pair of neutral Be and Al atoms in vacuum, lowest-lying electronic state obtained by scalar-relativistic r²SCAN -> energy of the HOMO with the atoms 0.25 Å apart -7.00 eV, energy of the HOMO with the atoms 0.3 Å apart -6.85 eV, energy of the HOMO with the atoms 0.35 Å apart -6.28 eV, energy of the HOMO with the atoms 0.4 Å apart -6.26 eV, energy of the HOMO with the atoms 0.45 Å apart -6.11 eV, energy of the HOMO with the atoms 0.5 Å apart -5.88 eV
Al₃Ni [#62], jump of one host Ni atom into a neighboring Ni vacancy, jump vector (0.5, 0, -0.39) in fractional coordinates, jump length 3.77 Å by PBEsol + a wind-force scattering model (remark: the same calculation in r2SCAN missed its lab check; its sign is often wrong in transition metals; the jump passes through an intermediate minimum) -> electron-wind coefficient K = Z*_wind ρ for current along the jump (negative for a push along the electron flow) -251 μΩ cm
hydroxylated (1̄11) face of monoclinic-phase ZrO₂ bearing 4.5 bridging OH groups per square nanometer, surface Zr atom (bonded to 6 O, and to Cl of the adsorbate; 1.7 Å below the adsorbate-free surface's top heavy atom) beside reacted HCl (split into Cl (on Zr) and H (on O)), surface coverage 0.75 nm⁻² by PBEsol ΔSCF on r²SCAN+rVV10 geometries (remark: its lab check passed, but had no case like this; its calibration, in a metal, may not carry over; other products may be lower; less sure for a transition metal in a compound) -> Zr 3d5/2 binding energy (referenced to the vacuum level of the adsorbate-free surface, calibrated to one measured line) 185.90 eV
amorphous InGaZnO4, Zn atom (bonded to 4 O; 3.43 Å from the defect) at interstitial H (charge -1; as a hydroxyl; nearest metals Zn at 2.6 Å, Zn at 2.7 Å, In at 2.7 Å, Ga at 3.1 Å and Ga at 3.3 Å) by LAK on r²SCAN geometries (remark: such values missed their lab check; a learned potential made the glass; metals trap two of the electrons, and in HSE06 such forms are almost never as stable as charge +1; includes a lasting rearrangement of the glass) -> zinc-67 quadrupolar coupling C_Q 24.7 MHz
ZrO₂:Sr (Pca2₁, 3.12% cation-site substitution, 1.56% of O sites vacant for charge balance), (001) thin film, in-plane biaxial strain -3%, one Zr₃₁SrO₆₃ quasirandom supercell, homogeneous ferroelectric switching along the Pbcm path in which O²⁻ penetrates the cation planes by HSE06 on r²SCAN+rVV10 geometries (remark: not checked against measurements) -> ferroelectric switching barrier 120.7 meV per formula unit
the gas-phase reaction Si(nPr)4 → Si(nPr)3 + nPr by CCSD(T)//PBE0-D3(BJ) -> bond dissociation energy at 298 K (as an enthalpy) 370.6 kJ/mol
tetragonal (P42/nmc) HfO₂:B with B at a cation-site fraction of 6.25% and compensating V_O at an O-site fraction of 1.56%, σ = 0, single SQS configuration, Hf₃₀B₂O₆₃ by DFT (LDA) (remark: not checked against measurements; the tetragonal cell is distorted, and is tetragonal only on average) -> mean optical dielectric constant 5.01
hcp Ca [#194] by DFT-PBEsol -> lattice constant a 3.849 Å, cell length c 6.357 Å; vs experiment: a = 3.98, c = 6.52 Å (β, hcp)
Al substituting for Hf in a Ti₃AlC(001)/monoclinic HfO₂(001)/Ti₃AlC(001) stack, 2.8 Å from the electrode's outer plane at interface 1, at a site bonded to 6 O, 7.5×10¹³ per cm² by DFT-HSE06 (remark: one site in one model; run without spin; a hybrid's energy for a metal is a doubtful reference; not checked against measurements) -> defect formation energy with EF at the electrode's Fermi level, referenced to bulk fcc Al and hcp Hf 0.82 eV
(101) surface of α-cristobalite SiO₂ with a single-silanol density of 4.9 nm⁻², Si atom (in C4H11O2Si; bonded to 2 O and C, and to O of the surface) of the adsorbed product of the step O-Si(nPr)(OMe)2* + H2O → O-Si(nPr)(OH)(OMe)* + MeOH (earlier: Si(nPr)(OMe)3 binds at O-H and loses OMe as MeOH), surface coverage 0.61 nm⁻² by PBEsol ΔSCF on r²SCAN+rVV10 geometries (remark: its lab check passed, but had no case like this; the product may have lower forms) -> Si 2p3/2 binding energy (referenced to the vacuum level of the adsorbate-free surface, calibrated to one measured line) 107.63 eV, Si 2p3/2 relative binding energy (substrate line set to zero) -0.78 eV
alpha-GaN, defect pair of a Mn-for-Ga substitution and H at an interstitial site (Mn_Ga–Hᵢ), charge +1, Cs symmetry, local vibrational mode: the highest of 4, mainly a stretch of N-H by RPBE at r²SCAN's lattice -> harmonic wavenumber ν̃ 3334 1/cm
gas-phase reaction Al(CH3)BrCl → AlBrCl + CH3 by a collision-limit estimate on r²SCAN-D4//PBE0-D3(BJ) with Lindemann falloff (remark: not checked against measurements) -> log10 of the upper limit to the rate constant in s⁻¹ at 300 °C in 100 Pa of N₂ -11.8
CH₂CNHC(a) → CH₂CNC(a) + H(a) on the Ru(0001) facet by rev-vdW-DF2 -> TS N···H distance (bond cleavage) 1.48 Å, ν_imag of the transition state (magnitude, slab frozen) 1307 1/cm, net atomic Bader charges summed over the adsorbate in the transition state -0.92 e, ΔZPE‡ (forward) -0.20 eV
adsorbate-free Ta (110) facet, surface Ta atom (bonded to 10 Ta, and to Cl and Al of the adsorbate; 0.1 Å above the adsorbate-free surface's top heavy atom) beside reacted AlCl3 (split into Al (on Ta) and 3 × Cl (on Ta)), surface coverage 0.81 nm⁻² by r²SCAN+rVV10 (remark: other products may be lower) -> shortest Ta–Ta bond length 2.85 Å, largest bonded Ta–Ta distance 3.31 Å, bond length between surface Ta and adsorbate Cl 2.72 Å, bond length between surface Ta and adsorbate Al 2.75 Å
Pd2Al3 [P-3m1], Pd-Al divacancy by RPBE (remark: not checked against measurements) -> E_bind for Al vacancy and Pd vacancy (positive = bound) 0.16 eV
the reaction SiCl2* → SiCl* + Cl* on Co/Si-terminated CoSi(100) precovered with 10.2 O per nm², 1.17 nm² cell by rev-vdW-DF2 (remark: the layer has a lower arrangement that the search missed; the saddle has no imaginary mode on a rigid slab; the surface itself rearranges; the layer rearranges into a lower form than its reference; may include a further rebuilding of the surface) -> TS Cl···Si distance (bond cleavage) 2.61 Å, net atomic Bader charges summed over the adsorbate in the transition state -0.14 e